DFT results

formula  space group  method  formation energy from the elements [eV atom⁻¹]
NaTlAs  C2/m  PET-MAD-S 1.6 (machine-learned potential)  -0.30